Task: estimate the r2SCAN+SOC result for electrons in KNO3 phase IV (Pnma) (remark: The electrons are so heavy that they may hop rather than move in bands, which the calculation assumes).
Answer: 300 K Seebeck coefficient when doped to 1e+18 carriers per cubic centimeter -756 μV/K, 300 K Seebeck coefficient when doped to 1e+19 carriers per cubic centimeter -557 μV/K, 300 K Seebeck coefficient when doped to 1e+20 carriers per cubic centimeter -359 μV/K and 300 K Seebeck coefficient when doped to 1e+21 carriers per cubic centimeter -164 μV/K

Q: What does HSE06+SOC give for negative charge carriers (e⁻) in NiPd3S4 (No. 84)?
A: The 300 K Seebeck coefficient when doped to 1e+18 carriers per cubic centimeter is -471 μV/K, the 300 K Seebeck coefficient when doped to 1e+19 carriers per cubic centimeter is -274 μV/K, the 300 K Seebeck coefficient when doped to 1e+20 carriers per cubic centimeter is -95 μV/K and the 300 K Seebeck coefficient when doped to 1e+21 carriers per cubic centimeter is -34 μV/K.

Task: estimate the HSE06+SOC result for holes in Ba8SrB6N12 (Pm-3m).
Answer: 300 K Seebeck coefficient when doped to 1e+18 carriers per cubic centimeter 614 μV/K, 300 K Seebeck coefficient when doped to 1e+19 carriers per cubic centimeter 417 μV/K, 300 K Seebeck coefficient when doped to 1e+20 carriers per cubic centimeter 234 μV/K and 300 K Seebeck coefficient when doped to 1e+21 carriers per cubic centimeter 102 μV/K

Q: What does r2SCAN+SOC give for hole carriers in AcBr3 (No. 176)?
A: The 300 K Seebeck coefficient when doped to 1e+18 carriers per cubic centimeter is 623 μV/K, the 300 K Seebeck coefficient when doped to 1e+19 carriers per cubic centimeter is 426 μV/K, the 300 K Seebeck coefficient when doped to 1e+20 carriers per cubic centimeter is 234 μV/K and the 300 K Seebeck coefficient when doped to 1e+21 carriers per cubic centimeter is 81 μV/K.

Q: What does r2SCAN+SOC give for hole carriers in GaN3Sr3 (No. 176) (remark: The undoped crystal's own electrons and holes change the coefficient by 10 μV/K or more up to 10¹⁹ per cm³ at 900 K, and the second set's often at heavier doping and lower temperature too. Those values, of which some even have their sign reversed, hang on the gap, and on giving electrons and holes the same relaxation time. r2SCAN usually makes a gap too narrow. HSE06 gives these bands a gap of 1.43 eV)?
A: The 300 K Seebeck coefficient when doped to 1e+18 carriers per cubic centimeter is 702 μV/K, the 300 K Seebeck coefficient when doped to 1e+19 carriers per cubic centimeter is 504 μV/K, the 300 K Seebeck coefficient when doped to 1e+20 carriers per cubic centimeter is 308 μV/K and the 300 K Seebeck coefficient when doped to 1e+21 carriers per cubic centimeter is 128 μV/K.

Task: estimate the HSE06+SOC result for negative charge carriers (e⁻) in CaGa2Mg2N4 (No. 8).
Answer: 300 K Seebeck coefficient when doped to 1e+18 carriers per cubic centimeter -306 μV/K, 300 K Seebeck coefficient when doped to 1e+19 carriers per cubic centimeter -130 μV/K and 300 K Seebeck coefficient when doped to 1e+20 carriers per cubic centimeter -34 μV/K

Q: What does r2SCAN+SOC give for negative charge carriers (e⁻) in Ba2F6OTi (No. 9) (remark: The electrons are so heavy that they may hop rather than move in bands, which the calculation assumes)?
A: The 300 K Seebeck coefficient when doped to 1e+18 carriers per cubic centimeter is -838 μV/K, the 300 K Seebeck coefficient when doped to 1e+19 carriers per cubic centimeter is -640 μV/K, the 300 K Seebeck coefficient when doped to 1e+20 carriers per cubic centimeter is -442 μV/K and the 300 K Seebeck coefficient when doped to 1e+21 carriers per cubic centimeter is -249 μV/K.

Task: estimate the r2SCAN+SOC result for negative charge carriers (e⁻) in CuGeIrS4 (No. 74) (remark: The undoped crystal's own electrons and holes change the coefficient by 10 μV/K or more up to 10¹⁸ per cm³ at 900 K, and the second set's often at heavier doping and lower temperature too. Those values hang on the gap, and on giving electrons and holes the same relaxation time. r2SCAN usually makes a gap too narrow. HSE06 gives these bands a gap of 1.37 eV).
Answer: 300 K Seebeck coefficient when doped to 1e+18 carriers per cubic centimeter -408 μV/K, 300 K Seebeck coefficient when doped to 1e+19 carriers per cubic centimeter -219 μV/K, 300 K Seebeck coefficient when doped to 1e+20 carriers per cubic centimeter -85 μV/K and 300 K Seebeck coefficient when doped to 1e+21 carriers per cubic centimeter -30 μV/K